Computed values

At the r²SCAN+rVV10 level, Zr2NbTe7 in I4/mmm shows a formation energy from the elements of -0.8 eV/atom. At the rev-vdW-DF2 level, Sn5Sb2 in R-3m shows a formation energy from the elements of 0.0 eV/atom. In the lab, NH4H2PO4 (I-42d) shows a formation enthalpy of -1445.1 kJ/mol (single crystal, 298.15 K, relative to white phosphorus). According to r²SCAN+rVV10, antiferroelectric NH4H2PO4 has a formation energy from the elements of -1.3 eV/atom. At the PBEsol level, Ca2Cu3Zn8Al6 in R-3m shows a formation energy from the elements of -0.2 eV/atom. According to r²SCAN, Sc5Ge3 in P63/mcm has a formation energy from the elements of -0.9 eV/atom. At the rev-vdW-DF2 level, Na2N in Imm2 shows a formation energy from the elements of 0.0 eV/atom. At the r²SCAN level, BiNb3S6 in P6322 shows a formation energy from the elements of -1.1 eV/atom. At the r²SCAN level, Tl3ReO6 in P-1 shows a formation energy from the elements of -1.2 eV/atom.